DFT results

With r2SCAN+U, we obtain for the (1 0 0) surface plane of CuCoO₂ in #12 a valence band maximum below the vacuum level of 5.3 eV. With r2SCAN, we obtain for the (0 1 0) surface plane of ordered In₁.₅Al₀.₅O₃ in #33 a valence band maximum below the vacuum level of 6.9 eV.